ωB97M-V//ωB97X-D3(BJ) predicts that gaseous SeCl(NHtBu) (name: (tert-butylamido)chloroselenium) has a Se 4p character of the vertically ionized orbital of 76 %, a Cl 3p character of the vertically ionized orbital of 19 % and an RMS radius of the orbital vacated by vertical ionization of 1.7 Å.